DFT results

compound, case, method, remark, result
clean Rh(111) surface, "C atom (bonded to H and 2 C, and to 2 Rh of the surface) of intact adsorbed Ru(EtCp)2, coverage 1.01 per nm²", RPBE ΔSCF on r2SCAN+rVV10 geometries, "its lab check passed, but had no case like this; partly dissociated, with a bond stretched by over 18%", "binding energy of the C 1s photoemission line (zero at the Fermi level, calibrated using one measured line) 284.45 eV"
gallium nitride (GaN), "germanium replacing nitrogen, net spin 3 μB at charge +2 and 2 μB at charge +1, in a metastable form at charge +1", DD-r2SCAN, such values missed their lab check, vertical emission energy for radiative electron capture at charge state +2 2.06 eV; vertical photoionisation energy for electron release from charge state +1 3.17 eV; vertical emission energy for radiative hole capture at charge state +1 0.52 eV; vertical photoionization energy for hole emission from charge state +2 1.63 eV